Relaxed structures from a DFT study of interstitial H in amorphous Sn-Zn oxide (Sn:Zn = 1:1)

They can include metastable forms and reference structures, such as a clean host or a free molecule. Learned potentials proposed many of the starting structures, and made any amorphous part.

A periodic cell (HO93Sn31Zn31, charge +1), relaxed in HSE06:
156
Lattice="12.3863 0 0 0 12.3863 0 0 0 12.3863" pbc="T T T"
Zn 10.26 1.567 0.042
O 6.704 1.168 0.172
O 1.66 11.316 0.421
Sn 8.004 7.703 0.541
Zn 0.186 0.191 0.586
Zn 3.104 1.038 0.581
O 1.702 5.021 0.658
O 8.76 5.852 0.657
O 8.412 9.777 0.739
O 9.053 0.241 0.857
Zn 7.479 4.397 0.938
O 6.013 8.506 0.854
Zn 1.583 7.14 0.974
O 6.017 5.719 1.107
Sn 0.703 3.266 1.252
Zn 3.484 4.132 1.261
O 10.674 8.101 1.381
Sn 10.281 10.156 1.448
O 11.704 1.822 1.554
O 11.109 4.877 1.728
Sn 4.659 7.205 1.765
Sn 3.059 10.492 1.794
O 2.722 2.452 1.908
O 4.021 12.201 1.878
Sn 7.689 1.261 2.035
O 2.95 8.39 1.977
O 6.872 11.564 2.006
O 11.549 11.567 1.98
O 8.191 3.166 2.164
Zn 6.748 9.59 2.392
O 3.651 5.59 2.526
O 7.838 7.953 2.615
O 0.744 6.957 2.75
Sn 11.129 6.666 2.85
Zn 9.759 3.993 2.895
H 0.058 10.258 3.01
Zn 10.889 0.684 3.075
O 6.076 1.537 3.203
O 1.058 3.785 3.243
O 4.968 10.037 3.329
O 9.588 10.046 3.335
O 1.982 10.736 3.406
Sn 5.307 12.076 3.418
O 12.262 9.402 3.452
O 8.921 0.7 3.573
Zn 1.869 5.551 3.564
O 9.351 5.855 3.577
O 5.369 7.365 3.642
Zn 1.697 8.662 3.639
Zn 2.883 2.067 3.796
O 10.684 2.572 3.986
Zn 8.381 11.277 4.12
Zn 4.712 5.455 4.225
Sn 7.747 6.954 4.339
O 11.875 5.36 4.492
O 3.815 0.37 4.626
O 4.226 3.338 4.633
Zn 1.181 11.963 4.616
Sn 12.287 3.363 4.831
O 10.751 7.719 4.798
O 6.679 11.604 4.849
O 1.12 1.608 4.896
Sn 10.9 9.72 4.87
O 11.496 11.793 4.873
Zn 9.029 2.089 4.959
Zn 5.941 2.431 4.952
O 2.979 8.339 4.95
Sn 4.902 8.83 5.039
O 6.485 5.605 5.077
O 2.944 5.557 5.278
O 6.97 8.571 5.403
O 7.614 3.19 5.497
O 9.299 10.533 5.919
Sn 10.716 5.983 5.958
O 8.772 6.239 6.169
O 10.697 3.894 6.28
Sn 3.52 3.925 6.415
O 4.574 10.364 6.388
Zn 7.256 0.016 6.538
Zn 2.745 7.155 6.463
O 1.032 3.541 6.591
O 1.797 11.942 6.593
Sn 3.987 12.351 6.579
O 9.163 1.004 6.688
O 5.687 1.115 6.667
Sn 7.35 4.771 6.737
Sn 10.628 11.929 6.736
O 11.672 10.004 6.843
Zn 7.792 9.533 6.886
O 3.201 1.948 6.971
O 4.551 7.816 7.03
O 11.663 1.248 7.133
Sn 1.255 1.493 7.067
O 5.453 4.034 7.164
O 12.107 6.28 7.331
O 2.043 8.791 7.67
Sn 10.239 2.638 7.765
Zn 1.031 10.501 7.801
O 2.773 5.035 7.858
O 7.476 11.184 7.978
O 8.49 3.714 8.081
Zn 5.775 2.341 8.171
Sn 3.964 9.508 8.195
Sn 0.77 4.795 8.32
O 7.166 6.077 8.351
Zn 5.401 6.845 8.463
Zn 10.321 9.494 8.484
O 3.81 11.62 8.471
O 8.554 8.637 8.593
Zn 0.63 7.818 8.663
O 10.368 11.463 8.667
O 11.746 3.414 8.928
O 1.413 1.215 9.075
Zn 8.615 0.172 9.187
O 5.624 8.805 9.281
O 9.615 1.839 9.475
O 4.382 2.484 9.498
Zn 3.494 4.202 9.595
O 1.123 6.273 9.595
O 11.468 8.465 9.564
Zn 7.253 10.157 9.618
Zn 3.265 0.767 9.676
O 6.952 1.894 9.743
Sn 8.352 6.951 9.72
O 4.684 5.673 9.781
O 0.84 10.779 9.792
O 1.646 3.807 10
Sn 8.371 3.346 10.128
O 3.276 9.142 10.071
O 9.303 5.235 10.253
Zn 11.396 11.419 10.368
Sn 0.385 2.287 10.481
O 8.507 11.402 10.667
O 6.85 7.109 11.137
O 11.594 0.766 11.21
Sn 5.499 2.179 11.224
O 6.835 3.995 11.341
Zn 0.999 5.335 11.253
O 9.278 7.909 11.278
Sn 4.981 8.847 11.317
Sn 1.909 10.009 11.27
O 6.194 10.43 11.282
O 4.141 0.726 11.402
Sn 11.311 8.232 11.54
Sn 5.449 5.545 11.552
O 11.984 3.69 11.822
O 11.677 6.322 11.763
O 9.32 3.192 11.94
O 11.081 10.18 11.948
O 4.419 3.788 12.014
O 0.949 8.415 12.008
Sn 10.346 4.94 12.147
O 4.146 7.086 12.118
O 1.419 1.863 12.196
Sn 7.493 11.545 12.332
O 3.668 9.947 12.362

A periodic cell (HO93Sn31Zn31, charge +1), relaxed in r2SCAN:
156
Lattice="12.3863 0 0 0 12.3863 0 0 0 12.3863" pbc="T T T"
Zn 10.262 1.565 0.018
O 6.732 1.173 0.168
O 1.665 11.273 0.498
Zn 0.195 0.19 0.564
Zn 3.076 1 0.565
O 1.808 4.914 0.55
Sn 8.001 7.688 0.596
O 8.809 5.846 0.725
Zn 1.847 7.076 0.694
O 8.44 9.769 0.775
O 9.086 0.233 0.87
Zn 7.502 4.385 0.906
O 6.014 8.532 0.887
O 6.095 5.768 1.073
Sn 0.705 3.269 1.219
Zn 3.533 4.055 1.277
O 10.769 8.142 1.309
Sn 10.341 10.203 1.436
O 11.694 1.837 1.526
O 11.186 4.863 1.699
Sn 4.703 7.195 1.793
Sn 3.098 10.425 1.809
O 2.708 2.409 1.901
O 3.927 12.199 1.925
Sn 7.712 1.298 2.027
O 2.959 8.397 1.989
O 6.864 11.56 2
O 11.604 11.603 1.998
O 8.216 3.218 2.197
O 0.973 6.746 2.428
Zn 6.786 9.592 2.45
O 3.771 5.508 2.519
Sn 11.368 6.717 2.738
O 7.809 7.925 2.701
Zn 9.777 4.112 2.883
Zn 10.892 0.729 3.036
O 6.052 1.583 3.148
O 1.072 3.787 3.228
O 9.635 10.039 3.32
O 4.921 10.075 3.32
Sn 5.314 12.107 3.4
Zn 2.007 5.468 3.514
Zn 1.588 8.283 3.55
O 8.943 0.724 3.564
O 1.915 10.636 3.556
O 9.638 5.99 3.691
O 5.225 7.415 3.691
Zn 2.856 2.05 3.79
O 12.053 8.432 3.869
O 10.682 2.651 3.954
Zn 8.413 11.29 4.099
Zn 4.837 5.5 4.255
H 2.429 10.148 4.261
O 12.066 5.566 4.535
O 3.799 0.378 4.613
O 4.185 3.367 4.608
Sn 8.053 7.119 4.568
Zn 1.035 12.031 4.628
Sn 12.286 3.46 4.821
O 6.699 11.649 4.821
O 11.486 11.743 4.828
O 1.1 1.632 4.872
Zn 9.019 2.157 4.907
Zn 5.886 2.428 4.926
O 2.867 8.634 4.926
Sn 10.87 9.652 4.904
O 6.591 5.739 5.062
Sn 4.905 8.854 5.063
O 2.984 5.685 5.245
O 6.968 8.668 5.448
O 7.553 3.174 5.459
O 9.903 7.973 5.472
Sn 10.731 6.091 5.939
O 9.262 10.674 5.892
O 10.784 3.966 6.258
O 8.796 5.998 6.291
Sn 3.465 3.985 6.379
Zn 2.651 7.293 6.378
O 4.593 10.404 6.393
Zn 7.3 0.075 6.506
O 1.115 3.596 6.546
O 5.697 1.141 6.64
O 9.172 1.078 6.647
O 1.786 11.95 6.566
Sn 3.989 12.381 6.583
Sn 7.294 4.746 6.726
Sn 10.625 11.966 6.718
Zn 7.828 9.633 6.886
O 11.667 10.035 6.864
Sn 1.266 1.519 7.047
O 3.215 1.97 6.97
O 4.503 7.828 6.968
O 11.671 1.29 7.082
O 5.406 4.05 7.157
O 12.156 6.372 7.318
Sn 10.229 2.678 7.722
O 2.028 8.823 7.662
Zn 1.02 10.54 7.81
O 2.792 5.101 7.855
O 7.461 11.27 7.995
O 8.447 3.679 8.066
Zn 5.761 2.342 8.157
Sn 3.964 9.534 8.196
Sn 0.78 4.848 8.295
O 7.105 6.067 8.385
Zn 5.348 6.847 8.416
Zn 10.329 9.502 8.438
O 3.793 11.642 8.484
O 8.532 8.699 8.608
Zn 0.631 7.852 8.673
O 10.346 11.49 8.652
O 11.75 3.446 8.881
O 1.406 1.19 9.051
Zn 8.584 0.214 9.19
O 5.631 8.802 9.231
O 9.651 1.851 9.465
O 4.379 2.482 9.497
Zn 3.499 4.207 9.556
O 1.145 6.306 9.608
O 11.452 8.481 9.555
Zn 7.307 10.161 9.602
Zn 3.243 0.773 9.686
O 6.957 1.861 9.726
Sn 8.319 6.978 9.709
O 4.624 5.721 9.791
O 0.845 10.82 9.791
O 1.655 3.793 9.947
Sn 8.374 3.342 10.112
O 3.284 9.113 10.068
O 9.288 5.244 10.25
Zn 11.349 11.419 10.343
Sn 0.37 2.277 10.438
O 8.566 11.421 10.673
O 6.789 7.161 11.143
O 11.584 0.754 11.198
Sn 5.504 2.153 11.22
Zn 1.007 5.302 11.216
O 6.84 4.006 11.322
O 9.261 7.895 11.295
Sn 5.017 8.822 11.298
Sn 1.933 10.039 11.261
O 6.241 10.409 11.25
O 4.141 0.686 11.4
Sn 5.429 5.537 11.547
Sn 11.322 8.238 11.541
O 11.704 6.314 11.733
O 11.983 3.683 11.772
O 0.99 8.415 11.95
O 11.115 10.213 11.922
O 9.302 3.189 11.956
O 4.444 3.758 12.024
Sn 10.356 4.942 12.119
O 1.418 1.821 12.158
O 4.064 7.064 12.179
O 3.716 9.964 12.343
Sn 7.526 11.522 12.337

A periodic cell (HO93Sn31Zn31, charge +1), relaxed in HSE06:
156
Lattice="12.3863 0 0 0 12.3863 0 0 0 12.3863" pbc="T T T"
O 6.7 1.179 0.173
O 1.65 11.241 0.508
Zn 0.191 0.185 0.56
Zn 3.095 1.012 0.573
O 1.789 4.919 0.556
Sn 7.999 7.702 0.592
O 8.8 5.867 0.701
Zn 1.814 7.08 0.732
O 8.46 9.775 0.784
O 9.052 0.29 0.859
Zn 7.499 4.405 0.892
O 6.025 8.523 0.884
O 6.078 5.772 1.064
Sn 0.715 3.262 1.213
Zn 3.531 4.069 1.259
O 10.805 8.137 1.321
O 11.698 1.851 1.511
Sn 10.355 10.165 1.452
O 11.167 4.898 1.69
Sn 4.706 7.2 1.784
Sn 3.088 10.425 1.806
O 2.702 2.424 1.901
O 3.92 12.185 1.937
Sn 7.692 1.32 2.016
O 2.962 8.403 1.984
O 6.863 11.559 1.992
O 11.561 11.615 1.979
O 8.205 3.228 2.18
Zn 6.776 9.586 2.446
O 3.774 5.522 2.507
O 0.968 6.748 2.469
O 7.812 7.923 2.697
Sn 11.367 6.716 2.758
Zn 9.768 4.127 2.873
Zn 10.854 0.759 2.986
O 6.049 1.567 3.149
O 1.043 3.787 3.22
O 9.65 10.031 3.332
O 4.926 10.076 3.327
Sn 5.321 12.097 3.397
O 8.927 0.745 3.547
Zn 2.02 5.445 3.511
Zn 1.58 8.303 3.561
O 1.923 10.63 3.556
O 9.631 6.013 3.672
O 5.217 7.43 3.68
Zn 2.857 2.041 3.793
O 10.674 2.667 3.948
O 12.04 8.428 3.892
Zn 8.442 11.312 4.098
Zn 4.84 5.52 4.252
H 2.445 10.152 4.254
O 12.033 5.545 4.542
O 3.816 0.366 4.613
O 4.179 3.359 4.613
Sn 8.057 7.115 4.558
Zn 1.015 12.017 4.646
Sn 12.277 3.45 4.818
O 6.71 11.643 4.804
O 1.088 1.628 4.87
Zn 9.021 2.153 4.919
Zn 5.883 2.417 4.929
O 2.884 8.632 4.925
Sn 10.859 9.637 4.926
O 11.48 11.706 4.854
O 6.603 5.742 5.054
Sn 4.913 8.86 5.062
O 2.998 5.67 5.253
O 6.967 8.651 5.445
O 7.547 3.17 5.465
O 9.905 7.953 5.486
O 9.266 10.665 5.903
Sn 10.727 6.07 5.95
O 10.782 3.939 6.262
O 8.801 5.971 6.258
Sn 3.477 3.971 6.377
Zn 2.682 7.297 6.373
O 4.588 10.402 6.393
Zn 7.278 0.04 6.51
O 1.096 3.579 6.54
O 5.685 1.121 6.649
O 1.785 11.958 6.571
Sn 3.98 12.376 6.575
O 9.184 1.068 6.652
Sn 7.3 4.744 6.716
Sn 10.623 11.953 6.727
Zn 7.837 9.606 6.894
O 11.661 10.024 6.876
Sn 1.26 1.52 7.044
O 3.203 1.964 6.951
O 4.515 7.846 6.978
O 11.673 1.268 7.093
O 5.414 4.049 7.139
O 12.138 6.332 7.325
Sn 10.235 2.665 7.725
O 2.039 8.824 7.676
O 2.781 5.053 7.848
Zn 1.024 10.534 7.818
O 7.476 11.254 8
O 8.461 3.688 8.06
Zn 5.762 2.344 8.152
Sn 3.965 9.538 8.197
Sn 0.779 4.82 8.289
O 7.129 6.082 8.366
Zn 5.372 6.861 8.428
Zn 10.333 9.491 8.446
O 3.791 11.639 8.466
O 8.539 8.682 8.626
Zn 0.631 7.825 8.674
O 10.359 11.485 8.658
O 11.761 3.425 8.877
O 1.409 1.21 9.045
Zn 8.615 0.203 9.194
O 5.619 8.817 9.247
O 9.636 1.868 9.46
O 4.385 2.489 9.493
Zn 3.498 4.212 9.561
O 1.146 6.274 9.587
O 11.477 8.499 9.569
Zn 7.302 10.171 9.619
Zn 3.253 0.78 9.673
O 6.954 1.9 9.734
Sn 8.317 6.976 9.722
O 4.637 5.722 9.791
O 0.869 10.823 9.811
O 1.65 3.786 9.954
Sn 8.374 3.363 10.101
O 3.292 9.144 10.073
O 9.288 5.258 10.242
Sn 0.379 2.279 10.444
Zn 11.381 11.414 10.351
O 8.541 11.435 10.689
O 6.803 7.162 11.14
O 11.59 0.766 11.187
Sn 5.508 2.171 11.211
Zn 0.982 5.287 11.209
O 6.848 4.03 11.309
O 9.264 7.897 11.302
Sn 5.01 8.84 11.303
Sn 1.93 10.02 11.273
O 6.25 10.4 11.283
O 4.141 0.722 11.397
Sn 5.441 5.553 11.539
Sn 11.32 8.237 11.54
O 11.688 6.317 11.71
O 11.982 3.683 11.778
O 9.308 3.216 11.932
O 0.988 8.4 11.944
O 11.115 10.197 11.937
O 4.466 3.774 12.016
Sn 10.352 4.955 12.12
O 1.414 1.82 12.165
O 4.099 7.089 12.165
O 3.71 9.966 12.35
Zn 10.26 1.586 12.383
Sn 7.527 11.533 12.354

A periodic cell (HO93Sn31Zn31, charge +1), relaxed in r2SCAN:
156
Lattice="12.3863 0 0 0 12.3863 0 0 0 12.3863" pbc="T T T"
O 6.73 1.177 0.19
O 1.584 11.322 0.432
Zn 0.147 0.19 0.572
Zn 3.074 0.995 0.562
O 1.795 4.926 0.574
Sn 7.911 7.619 0.581
O 8.834 5.837 0.748
O 9.098 0.458 0.771
Zn 1.826 7.162 0.782
O 8.42 9.736 0.768
Zn 7.524 4.379 0.859
O 5.99 8.571 0.874
O 6.163 5.851 1.048
Sn 0.742 3.267 1.246
Zn 3.534 4.055 1.309
O 10.854 8.011 1.301
H 9.873 12.362 1.253
Sn 10.333 9.949 1.448
O 11.788 1.794 1.618
O 11.203 4.857 1.719
Sn 4.693 7.228 1.805
Sn 2.971 10.46 1.818
O 11.119 11.728 1.767
O 2.712 2.399 1.909
O 3.944 12.171 1.901
O 2.99 8.41 1.989
O 6.941 11.588 1.995
Sn 7.664 1.359 2.056
O 8.168 3.267 2.242
O 3.812 5.513 2.518
O 1.017 6.815 2.509
Zn 6.786 9.566 2.475
O 7.832 7.908 2.687
Sn 11.432 6.673 2.804
Zn 9.76 4.136 2.897
Zn 11.001 0.738 3.217
O 5.997 1.575 3.152
O 1.112 3.818 3.255
O 9.623 9.976 3.336
O 4.988 10.059 3.34
O 1.649 10.59 3.298
Sn 5.296 12.081 3.403
O 8.951 0.744 3.522
Zn 2.043 5.532 3.542
Zn 1.568 8.575 3.635
O 9.66 5.991 3.741
O 5.296 7.413 3.68
Zn 2.835 2.033 3.801
O 12.01 8.421 3.911
O 10.687 2.674 3.969
Zn 8.43 11.307 4.058
Zn 4.855 5.509 4.257
O 3.758 0.312 4.607
O 4.183 3.305 4.611
O 12.08 5.558 4.574
Sn 8.04 7.117 4.577
Zn 1.175 11.89 4.598
Sn 12.311 3.46 4.831
O 6.726 11.686 4.801
O 11.504 11.763 4.792
O 1.083 1.593 4.866
Zn 9.022 2.157 4.909
Zn 5.883 2.402 4.943
Sn 10.841 9.639 4.935
O 2.915 8.459 4.954
O 6.596 5.72 5.072
Sn 4.882 8.84 5.057
O 3.038 5.621 5.256
O 7.548 3.155 5.463
O 9.876 7.973 5.538
O 6.962 8.662 5.456
O 9.251 10.701 5.882
Sn 10.714 6.077 5.957
O 10.794 3.954 6.278
O 8.785 5.979 6.312
Sn 3.478 3.939 6.378
Zn 2.698 7.21 6.416
O 4.618 10.386 6.407
Zn 7.312 0.064 6.506
O 5.694 1.112 6.646
O 9.182 1.085 6.646
O 1.12 3.568 6.559
O 1.787 11.919 6.561
Sn 3.991 12.347 6.581
Sn 7.288 4.727 6.734
Sn 10.629 11.972 6.715
Zn 7.818 9.635 6.884
O 11.652 10.066 6.858
Sn 1.268 1.487 7.023
O 3.219 1.932 6.97
O 4.521 7.815 7.017
O 11.675 1.274 7.119
O 5.41 4.016 7.167
O 12.152 6.351 7.324
Sn 10.238 2.672 7.742
O 2.024 8.828 7.65
O 2.792 5.071 7.845
Zn 1.015 10.532 7.807
O 7.46 11.272 8.009
O 8.443 3.658 8.066
Zn 5.766 2.309 8.165
Sn 3.953 9.516 8.193
Sn 0.782 4.842 8.303
O 7.109 6.042 8.405
Zn 10.303 9.519 8.45
Zn 5.371 6.853 8.451
O 3.785 11.629 8.488
Zn 0.627 7.845 8.619
O 8.506 8.709 8.624
O 10.317 11.495 8.659
O 11.763 3.441 8.901
O 1.434 1.206 9.043
Zn 8.573 0.215 9.223
O 5.61 8.807 9.277
O 9.65 1.862 9.496
O 4.384 2.49 9.505
Zn 3.503 4.206 9.54
O 11.412 8.407 9.486
O 1.192 6.328 9.579
Zn 7.262 10.158 9.605
Zn 3.265 0.767 9.682
O 6.959 1.847 9.742
Sn 8.335 6.972 9.704
O 4.607 5.725 9.798
O 0.764 10.799 9.769
O 1.652 3.828 9.991
Sn 8.364 3.354 10.109
O 3.246 9.134 10.063
O 9.303 5.237 10.24
Sn 0.405 2.277 10.439
Zn 11.286 11.413 10.384
O 8.548 11.417 10.716
O 6.807 7.147 11.129
O 11.593 0.758 11.197
Sn 5.504 2.17 11.23
Zn 1.122 5.372 11.219
Sn 1.877 10.057 11.235
O 6.178 10.452 11.246
O 6.817 4.017 11.295
O 9.275 7.844 11.316
Sn 4.947 8.867 11.319
O 4.156 0.695 11.404
Sn 5.419 5.559 11.55
Sn 11.339 8.173 11.469
O 11.749 6.255 11.658
O 11.892 3.564 11.838
O 0.985 8.399 11.925
O 11.101 10.118 11.92
O 9.225 3.253 11.998
O 4.463 3.774 12.066
Sn 10.367 4.962 12.127
O 1.446 1.854 12.151
O 4.07 7.08 12.175
O 3.631 10 12.348
Sn 7.469 11.507 12.348
Zn 10.425 1.811 12.369

A periodic cell (HO93Sn31Zn31, charge +1), relaxed in HSE06:
156
Lattice="12.3863 0 0 0 12.3863 0 0 0 12.3863" pbc="T T T"
O 6.72 1.181 0.191
O 1.563 11.294 0.434
Zn 0.14 0.187 0.565
Zn 3.096 1.005 0.57
O 1.779 4.922 0.582
Sn 7.912 7.631 0.576
O 8.823 5.853 0.726
O 9.082 0.47 0.766
Zn 1.796 7.17 0.812
O 8.422 9.74 0.768
Zn 7.518 4.396 0.86
O 5.997 8.562 0.869
O 6.147 5.854 1.045
Sn 0.755 3.254 1.242
H 9.848 12.373 1.24
Zn 3.53 4.069 1.29
O 10.874 8.032 1.318
Sn 10.324 9.954 1.447
O 11.788 1.804 1.605
O 11.183 4.89 1.714
Sn 4.695 7.234 1.796
Sn 2.945 10.46 1.811
O 11.096 11.732 1.752
O 2.708 2.411 1.91
O 3.934 12.15 1.915
Sn 7.652 1.363 2.049
O 2.997 8.416 1.979
O 6.937 11.591 1.985
O 8.171 3.26 2.218
O 3.811 5.528 2.506
O 1.007 6.822 2.541
Zn 6.778 9.557 2.47
O 7.832 7.903 2.683
Sn 11.424 6.683 2.815
Zn 9.758 4.145 2.891
O 5.999 1.556 3.149
Zn 10.983 0.748 3.202
O 1.084 3.815 3.248
O 9.636 9.98 3.338
O 1.653 10.586 3.303
O 5.007 10.059 3.357
Sn 5.3 12.069 3.402
O 8.94 0.759 3.509
Zn 2.048 5.512 3.534
O 9.655 6.013 3.723
O 5.287 7.425 3.669
Zn 1.566 8.581 3.654
Zn 2.836 2.027 3.807
O 12.002 8.412 3.942
O 10.684 2.681 3.969
Zn 8.452 11.325 4.065
Zn 4.856 5.528 4.253
O 3.777 0.306 4.611
O 4.18 3.296 4.618
O 12.05 5.54 4.575
Sn 8.045 7.111 4.568
Zn 1.151 11.88 4.611
Sn 12.304 3.454 4.83
O 6.734 11.688 4.788
O 11.488 11.754 4.798
O 1.074 1.595 4.868
Zn 9.023 2.153 4.919
Zn 5.881 2.388 4.944
Sn 10.828 9.628 4.944
O 2.935 8.452 4.955
O 6.608 5.723 5.064
Sn 4.891 8.845 5.057
O 3.049 5.604 5.259
O 7.542 3.152 5.467
O 9.874 7.96 5.546
O 6.962 8.643 5.455
O 9.258 10.692 5.888
Sn 10.712 6.063 5.961
O 10.793 3.933 6.281
O 8.792 5.955 6.277
Sn 3.491 3.928 6.377
Zn 2.73 7.207 6.413
O 4.608 10.383 6.409
Zn 7.289 0.032 6.513
O 9.195 1.077 6.65
O 1.103 3.556 6.554
O 1.788 11.929 6.563
Sn 3.982 12.342 6.577
O 5.682 1.096 6.658
Sn 7.296 4.726 6.724
Sn 10.629 11.964 6.716
Zn 7.831 9.605 6.891
O 11.65 10.07 6.852
Sn 1.264 1.489 7.022
O 3.209 1.93 6.955
O 4.532 7.831 7.032
O 11.679 1.254 7.128
O 5.419 4.02 7.151
O 12.135 6.316 7.329
Sn 10.245 2.662 7.742
O 2.032 8.826 7.666
O 2.782 5.035 7.837
Zn 1.021 10.527 7.807
O 7.477 11.251 8.011
O 8.458 3.668 8.062
Zn 5.767 2.317 8.162
Sn 3.952 9.518 8.195
Sn 0.78 4.815 8.296
O 7.135 6.059 8.385
Zn 5.394 6.865 8.464
Zn 10.307 9.51 8.456
O 3.783 11.625 8.473
Zn 0.629 7.814 8.625
O 8.517 8.688 8.639
O 10.331 11.488 8.659
O 11.772 3.42 8.898
O 1.438 1.221 9.039
Zn 8.605 0.201 9.226
O 5.597 8.819 9.297
O 9.637 1.873 9.485
O 4.392 2.5 9.505
Zn 3.502 4.214 9.543
O 11.443 8.437 9.506
O 1.178 6.289 9.569
Zn 7.249 10.164 9.617
Zn 3.279 0.778 9.672
O 6.959 1.885 9.749
Sn 8.338 6.966 9.717
O 4.629 5.72 9.801
O 0.793 10.809 9.78
O 1.652 3.815 9.99
Sn 8.37 3.371 10.1
O 3.251 9.16 10.067
O 9.305 5.247 10.236
Sn 0.416 2.277 10.443
Zn 11.329 11.415 10.377
O 8.509 11.424 10.725
O 6.828 7.138 11.131
O 11.598 0.774 11.186
Sn 5.515 2.191 11.222
Zn 1.07 5.337 11.219
Sn 1.871 10.04 11.241
O 6.832 4.032 11.293
O 9.279 7.849 11.32
Sn 4.931 8.882 11.326
O 6.166 10.449 11.272
O 4.165 0.732 11.404
Sn 5.436 5.571 11.546
Sn 11.332 8.182 11.475
O 11.727 6.27 11.658
O 11.912 3.586 11.838
O 0.979 8.392 11.92
O 11.095 10.116 11.925
O 9.248 3.27 11.972
O 4.491 3.788 12.064
Sn 10.364 4.972 12.134
O 1.441 1.846 12.158
O 4.102 7.101 12.159
Zn 10.425 1.817 12.364
O 3.615 10.003 12.352
Sn 7.45 11.516 12.355

A periodic cell (HO93Sn31Zn31, charge -1), relaxed in r2SCAN:
156
Lattice="12.3863 0 0 0 12.3863 0 0 0 12.3863" pbc="T T T"
O 6.672 1.143 0.118
O 3.8 9.987 0.11
Zn 0.119 0.122 0.483
O 1.819 4.98 0.462
Zn 2.954 0.857 0.588
Sn 8.075 7.785 0.632
O 1.748 11.429 0.608
O 8.832 5.927 0.714
O 9.1 0.371 0.848
Zn 7.505 4.457 0.819
Zn 1.91 7.093 0.78
O 6.088 8.557 0.929
O 8.577 9.84 0.877
Sn 0.698 3.311 1.107
O 6.084 5.794 1.087
O 11.663 1.861 1.312
Zn 3.511 4.003 1.285
O 10.778 8.162 1.397
O 11.172 4.911 1.628
Sn 10.473 10.216 1.677
Sn 4.739 7.195 1.821
O 2.663 2.351 1.868
Sn 7.608 1.379 1.958
Sn 3.132 10.423 1.979
O 6.915 11.563 2.029
O 3.986 12.203 2.001
O 8.121 3.29 2.144
O 3.046 8.352 2.052
O 11.673 11.774 2.308
O 3.759 5.49 2.483
O 0.985 6.807 2.469
Zn 6.774 9.605 2.526
O 7.863 7.981 2.748
Zn 10.672 1.015 2.792
Zn 9.693 4.193 2.764
Sn 11.393 6.678 2.768
O 5.999 1.609 3.135
O 1.018 3.802 3.121
O 4.95 10.069 3.402
O 1.752 10.481 3.379
O 8.809 0.838 3.505
Zn 1.978 5.487 3.486
O 9.783 10.111 3.518
Sn 5.379 12.101 3.452
Zn 1.557 8.486 3.631
Zn 2.869 1.904 3.742
O 9.587 5.948 3.697
O 5.274 7.409 3.718
O 10.593 2.76 3.801
Zn 0.606 11.922 3.898
O 11.984 8.286 3.969
Zn 8.503 11.371 4.143
Zn 4.777 5.439 4.214
O 12.013 5.484 4.508
O 4.125 3.323 4.567
Sn 7.907 7.072 4.579
O 3.901 0.4 4.654
O 0.97 1.485 4.72
Sn 12.255 3.39 4.722
H 10.686 0.38 4.763
Zn 8.985 2.245 4.903
Zn 5.798 2.389 4.943
O 6.79 11.682 4.88
O 6.475 5.68 5.084
O 2.817 8.444 5.073
Sn 4.811 8.811 5.125
O 2.972 5.631 5.182
Sn 10.866 9.372 5.178
O 12.141 11 5.44
O 7.45 3.143 5.498
O 9.678 7.831 5.455
O 6.894 8.642 5.503
Sn 10.565 5.939 5.839
O 9.384 10.595 6.001
O 10.657 3.84 6.144
Sn 3.346 3.966 6.319
O 8.659 5.879 6.273
O 1.08 3.566 6.431
O 4.588 10.385 6.422
Sn 10.635 12.155 6.44
Zn 2.712 7.126 6.547
Zn 7.287 0.141 6.599
Sn 3.992 12.358 6.627
O 5.67 1.149 6.705
O 9.087 1.158 6.702
Zn 1.121 10.175 6.651
O 1.967 11.961 6.674
Sn 7.162 4.7 6.773
Sn 1.254 1.445 6.92
O 3.178 1.999 6.901
Zn 7.818 9.619 6.882
O 11.659 1.398 7.054
O 4.508 7.824 7.066
O 11.703 9.064 7.059
O 5.263 4.065 7.201
O 11.865 6.248 7.294
Sn 10.173 2.703 7.744
O 2.665 5.232 7.743
O 2.063 8.878 7.706
O 7.591 11.259 8
O 8.396 3.698 8.097
Zn 5.567 2.339 8.215
Sn 0.664 4.932 8.238
Sn 3.938 9.575 8.274
O 7.074 6.061 8.443
Zn 10.334 9.52 8.432
O 10.632 11.516 8.396
Zn 5.365 6.906 8.502
Zn 0.362 8.048 8.511
O 8.579 8.687 8.621
O 3.991 11.641 8.56
O 1.346 1.339 8.947
O 11.667 3.521 8.865
Zn 8.923 0.056 9.132
O 5.67 8.874 9.267
O 9.583 1.858 9.492
O 4.194 2.496 9.535
Zn 3.45 4.253 9.461
O 0.919 6.498 9.47
Zn 7.269 10.214 9.604
Sn 8.305 7.01 9.745
Zn 2.88 0.372 9.78
O 6.802 1.991 9.778
O 4.537 5.766 9.817
O 11.681 9.188 9.831
O 1.584 3.98 9.875
Zn 11.84 11.423 10.013
Sn 8.286 3.374 10.117
O 1.394 11.309 10.106
O 9.32 5.307 10.21
O 3.346 9.106 10.183
Sn 0.371 2.375 10.367
O 8.636 11.374 10.657
O 11.626 0.736 11.059
Zn 0.982 5.5 11.134
Sn 5.309 2.042 11.192
O 6.793 7.231 11.164
O 6.905 4.233 11.303
O 9.306 8.004 11.307
O 6.305 10.44 11.318
O 3.997 0.567 11.387
Sn 5.077 8.857 11.363
Sn 2.06 10.074 11.441
Sn 5.402 5.561 11.555
O 11.968 3.796 11.687
O 11.681 6.47 11.694
Sn 11.368 8.431 11.671
O 9.298 3.255 11.911
O 1.442 1.961 12.048
Sn 10.36 5.038 12.045
O 4.532 3.722 12.093
O 1.045 8.486 12.093
Zn 10.239 1.577 12.154
O 4.105 7.106 12.2
O 11.304 10.397 12.264
Sn 7.643 11.52 12.359
